La3Fe2N3P2 in #139
functional: hybrid DFT (HSE06)
calculated energy band gap: 0.00 eV

Cd6HgSeTe6 in #160, substitutional Br on the Te site (site 4 of 6), 1-in-18 replacement
functional: hybrid DFT (HSE06)
remark: doubtful: it includes the strain energy of another functional's geometry
substitution energy: 0.33 eV

Cd4Hg3S6Se in #160, neutral Cd-site vacancy (site 2 of 4), 42-atom supercell
functional: DFT (r2SCAN)
mean radial displacement of the defect's first coordination shell (positive outward): -0.055 Å
maximum change in position of a host atom: 0.144 Å

Sc2TeS (11-20) surface in #160, d_slab = 5.6 Å
functional: v2-sregTM
vacuum work function: 3.62 eV

TiSn2Pt2Se10 in #156, neutral interstitial Li atom, 45-atom supercell
functional: r²SCAN+rVV10
maximum change in position of a host atom: 0.189 Å

L12 ScAl3 in Pm-3m, neutral Sc vacancy, 32-atom cell
functional: DFT (r2SCAN)
density of states within about 0.4 eV of the Fermi energy: 0.322 states/eV per atom

Co3CuAl2 (11-20) surface in #156, d_slab = 7.8 Å
functional: DFT (r2SCAN)
remark: doubtful
surface energy γ: 1.76 J/m^2

In2GaAs3 in Cmc21, (100) surface, 12.3 Å film
functional: PET-OMat-S (machine-learned potential)
surface energy γ: 0.40 J/m^2